At the LDA level, fcc gold shows a mean density of states in a window of roughly ±0.2 eV centred on E$_F$ of 0.285 states/eV per atom and a Fermi-surface average of v$_F$ of 13.32 10⁵ m/s.
According to HISS, CoTeBr (space group R3m) has a directionally averaged hole effective mass (harmonic mean) of 0.693 m_0.
According to PBEsol, P replacing B (PB) in AlB$_2$ (aluminum diboride) (space group P6/mmm) (sublattice concentration 1/48) (remark: doubtful) has a substitution energy of 2.6 eV.
According to BEEF-vdW, the (10-10) surface plane of Ni$_7$Cu$_2$ (space group P-62m) (5.9 Å thin film) has a magnetic moment of 0.5 Bohr magnetons per atom.
According to MS-B86bl, Ca$_4$CdAg$_3$ (space group Im-3m) has a mean density of states in a window of roughly ±0.4 eV centred on E$_F$ of 0.679 states/eV per atom.
According to r2SCAN, Zr substituting for Sn in Au5Sn (space group R32) (1 in 4) has a substitution energy of -1.8 eV.
According to HISS, the (100) surface of Cs2AuMnBr6 (space group I4/mmm) (15.4 Å film) has a magnetic moment of 0.4 Bohr magnetons per atom.
According to PBEsol, YNb$_2$Ru$_3$ (space group P4/mmm) has an average volume per atom of 17 Å³/atom.
According to MGGAC, HfS$_2$ (hafnium disulfide) (space group R-3m) has an average electron effective mass of 0.59 m_0.
According to PBEsol, Ba$_2$Ti$_6$O$_{13}$ (space group C2/m) has a mean density of states in a window of roughly ±0.4 eV centred on E$_F$ of 0.311 states/eV per atom.
According to LDA, the (1 1 0) surface plane of In$_3$Se$_2$S$_2$ (space group C2/m) (7.4 Å thin film) has a mean density of states in a window of roughly ±0.2 eV centred on E$_F$ of 0.425 states/eV per atom.
At the LDA level, Pu$_2$Zn$_3$Pd (space group R-3m) (remark: not the ground state; doubtful: it includes the strain energy of another functional's geometry) shows an energy of mixing ΔE$_{mix}$ (reference states: PuZn$_2$ and PuPd$_2$, both in space group Fd-3m) of -23.38 meV atom⁻¹.
According to HSE06, MgAl$_2$SeS$_3$ (space group Cm) has a Debye temperature Θ$_D$ from the average sound velocity of 340.7 K.
According to HSE06, Ga$_5$AlP$_4$As$_2$ (space group Cm) has an E$_{form}$ of -0.5 eV per atom.
According to PBEsol, Ca$_2$GeAs$_2$ (space group Cmc2$_1$) has an average volume per atom of 24 Å³/atom.
According to TM, Ru$_3$CuAl$_6$ (space group Amm2) (remark: doubtful: it includes the strain energy of another functional's geometry) has an E$_{form}$ of -0.5 eV per atom.
At the r2SCAN+SOC level, neutral interstitial La (La$_{\mathrm{i}}$) in LaAuSi (space group P6$_3$/mmc) (relative to the pure elements, supercell of 24 atoms) (remark: doubtful: it includes the strain energy of another functional's geometry) shows a formation enthalpy of 2.4 eV.
At the r2SCAN+rVV10 level, Ir replacing Ni (IrNi) in L12 MnNi$_3$ (sublattice concentration 1/24) shows a mean density of states in a window of roughly ±0.4 eV centred on E$_F$ of 0.688 states/eV per atom, a spin polarization around the Fermi energy of -15.55 %, a net magnetic moment of the simulation cell (spin only) of 43.31 μB and a largest atomic spin magnetic moment of 3.599 μB.
At the PBEsol level, Sc$_3$SiC (space group Pm-3m) shows a mean density of states in a window of roughly ±0.4 eV centred on E$_F$ of 0.427 states/eV per atom.
At the HSE06 level, Sb substituting for Ni in La2NiRuO6 (space group P21/c) (1 in 4) shows a calculated largest E$_g$ near the Fermi energy of 1.013 eV, a net magnetic moment of the simulation cell (spin only) of 11 μB and a largest atomic spin magnetic moment of 1.737 μB.
At the LDA level, the (110) surface of BaSrPdAg (space group F-43m) (10.8 Å film) shows an electron work function of 2.5 eV.
According to PBEsol, the (0 1 0) surface plane of MgAu$_3$Zn$_4$ (space group C2/m) (7.3 Å thin film) has a surface formation energy of 1.2 J m-2.
According to PBEsol, CdSiSb2 (space group I-42d) (remark: doubtful: the gap is so narrow that the bands may be inverted) has an average electron effective mass of 0.02 m_0.
At the SevenNet-l3i5 (machine-learned potential) level, Pt replacing Cu (PtCu) in alpha-copper indium diselenide (sublattice concentration 1/8) shows a substitution energy of 1.0 eV.
At the r2SCAN level, Al replacing Nb (AlNb) in Nb$_3$Te (space group Pm-3n) (sublattice concentration 1/24) shows a unit-cell parameter a of 5.270 Å, a doped-site bond distance d$_{avg}$, averaged over the 14 nearest neighbours of 3.064 Å and a relative change in volume per atom of 0.044 %.
According to PBEsol, BaLa2Co (space group R3m) has a softest optical mode frequency at q = 0 (negative if unstable) of 26.53 cm-1.
At the PBEsol level, vanadium replacing Cr in CrPd$_3$Au$_2$ (space group P2/m) (sublattice concentration 1/4) shows a mean density of states in a window of roughly ±0.4 eV centred on E$_F$ of 0.857 states/eV per atom, a spin polarization around the Fermi energy of 0.93 %, a net magnetic moment of the simulation cell (spin only) of 2.088 μB and a largest atomic spin magnetic moment of 3.254 μB.
At the HSE06+D3 level, a sheet of HfP2O6F2 (space group P-3m1) (1 layer) shows a mean nearest-neighbour (NN) spacing of 1.558 Å, an out-of-plane distance between the outermost atoms of 6.263 Å and a unit-cell parameter a of 5.387 Å.
According to r2SCAN, W replacing Mo (WMo) in TiNbMo (space group P3m1) (sublattice concentration 1/9) has a mean density of states in a window of roughly ±0.4 eV centred on E$_F$ of 1.079 states/eV per atom.
According to mBJ, CsSr$_2$BiO$_5$ (space group Immm) has an energy at which optical absorption first reaches 10 per micrometre of 3.394 eV, a R(589 nm) of 10.73 %, an optical constant n at 589 nm of 1.974, a k (589 nm) of 0.000, an optical constant n at 193 nm of 1.670 and a k (193 nm) of 0.455.
At the r2SCAN level, Co substituting for Ir in IrRh7 (space group Fm-3m) (1 in 4) (remark: doubtful) shows a net magnetic moment of the simulation cell (spin only) of 2.146 μB.
According to r2SCAN+SOC, a neutral Hf vacancy defect (VHf) (next to 6 Hf, 4 Ni and 5 Si) in Hf$_3$PdNiSi$_3$ (space group Amm2) (calculated in a cell of 48 atoms) has a mean density of states in a window of roughly ±0.4 eV centred on E$_F$ of 0.418 states/eV per atom.